Calculated properties

compound	symmetry	system	method	remark	result
tetragonal Cu2ZnCl4	P-42m, no. 111	-	DD-RSH-CAM	-	calculated energy gap 5.4 eV
trigonal Rh2In2Sn	P-3m1, no. 164	-3% biaxial strain in the (0001) plane	optB86b-vdW	doubtful	E(ε) − E(0) 23.57 meV atom⁻¹
tetragonal IrTaO4	I41md, no. 109	-	DFT-PBEsol	-	enthalpy of formation -1.9 eV per atom
tetragonal Ga2SiS	I-42d, no. 122	-	DFT-PBEsol	-	enthalpy of formation -0.3 eV per atom
rhombohedral InGa3Al3As7	R3m, no. 160	-	PET-OMAD-S (machine-learned potential)	-	enthalpy of formation -0.3 eV per atom
rhombohedral AuLiF6	R-3, no. 148	-	r²SCAN+SOC	-	atomic volume 12 A^3/atom
monoclinic Mg2ZrS3O	Cm, no. 8	-	DFT-PBEsol	-	enthalpy of formation -1.7 eV per atom
tetragonal Sr2Fe2OS2Cl2	I4/mmm, no. 139	-	DFT-PBEsol	-	elastic modulus C13 31.97 GPa; elastic modulus C33 95.15 GPa; elastic modulus C44 27.31 GPa; maximum local spin moment 3.347 μB; ν (Hill average) 0.374
monoclinic Ni4InSb	C2/m, no. 12	-	DFT-r2SCAN	-	atomic volume 14 A^3/atom
Ru2Al3	I4/mmm	+2% uniaxial strain along [100], other dimensions held	DFT-PBEsol	-	lowest zone-center optical phonon frequency (negative if imaginary) 139.0 cm^-1
rhombohedral NiPt3	R-3m, no. 166	-	MGGAC	-	density of electronic states g(E) within roughly 0.4 eV on either side of the Fermi level 1.138 states/eV per atom; spin polarization around the Fermi energy -40.75 %; maximum local spin moment 0.982 μB
tetragonal GeSi7	P-4m2, no. 115	+1.5% biaxial strain in the (001) plane	DFT-r2SCAN	-	strain along the (001) plane normal -1.105 %
BaSrCa2Sb2O	I4mm	-1.2% biaxial strain in the (001) plane	DFT-HSE06	without LO-TO splitting	highest phonon wavenumber at q = 0 (without LO–TO splitting) 307 cm^-1
orthorhombic CrCo5	Cmmm, no. 65	-	DFT-PBEsol	doubtful	enthalpy of formation 0.0 eV per atom
monoclinic scandium(III) sulfide (Sc2S3)	C2/c, no. 15	-	PET-OMat-S+D3(BJ) (machine-learned potential)	-	atomic volume 20 A^3/atom
trigonal Co2Ga3	P-3m1, no. 164	-	SevenNet-l3i5 (machine-learned potential)	-	atomic volume 14 A^3/atom
cubic MnNi7	Fm-3m, no. 225	-	MACE-MPA-0 (machine-learned potential)	-	v_L (polycrystal) 6.134 km s⁻¹; polycrystalline transverse sound velocity 3.326 km s⁻¹; Debye temperature Θ_D from the average sound velocity 494.4 K
Sn2BO3Br	P321	-	WC	-	calculated minimum vertical band gap 2.669 eV
rhombohedral K3CuC4N4	R3c, no. 161	-	r²SCAN+D3(BJ)-ATM	-	static k value 6
CsRbH2Cl4	I422	-	DFT-PBEsol	-	elastic modulus C33 19.03 GPa; elastic modulus C44 5.41 GPa; ν (Hill average) 0.306; v_L (polycrystal) 2.784 km s⁻¹; polycrystalline transverse sound velocity 1.471 km s⁻¹; Debye temperature Θ_D from the average sound velocity 162.0 K
stannite Cu2ZnSiTe4	I-42m	-	LAK	doubtful: it includes the strain energy of another functional's geometry	enthalpy of formation -0.2 eV per atom
trigonal Al3BP3Sb	P3m1, no. 156	at 2 GPa	TM	-	density of electronic states g(E) within roughly 0.2 eV on either side of the Fermi level 0.154 states/eV per atom
orthorhombic LaIrRh	Imma, no. 74	-	DFT-r2SCAN	-	atomic volume 19 A^3/atom
rhombohedral BaPdH6	R-3m, no. 166	-	DFT-PBEsol	-	K_0 33 GPa
Ti2AlN MAX phase	-	+2% uniaxial strain along [1-100]	HISS	-	atomic volume 13 A^3/atom
CaAg2GeS4	I222	-	DFT-HSE06	-	calculated energy gap 1.3 eV
tetragonal YAu2Si2	I4/mmm, no. 139	+6.75% shear strain between [110] and [001]	DFT-HSE06	-	calculated energy gap 0.0 eV
tetragonal TiPtO4	I41md, no. 109	-	DFT-PBEsol	-	atomic volume 11 A^3/atom
orthorhombic MoPAs	Cmc21, no. 36	-2.25% biaxial strain in the (001) plane	WC	-	density of electronic states g(E) within roughly 0.2 eV on either side of the Fermi level 0.163 states/eV per atom
Zr2CN	P3m1	on the lattice of Ti2CN	DFT-r2SCAN	-	electron-phonon resistivity at 300 K 9 micro-ohm cm
monoclinic Sc6As3TeSe2	C2/m, no. 12	-	DFT-PBEsol	-	atomic volume 21 A^3/atom
tetragonal V2ZnCu	P4mm, no. 99	-	DFT-HSE06	-	density of electronic states g(E) within roughly 0.2 eV on either side of the Fermi level 0.637 states/eV per atom; average Fermi velocity 4.658 10⁵ m/s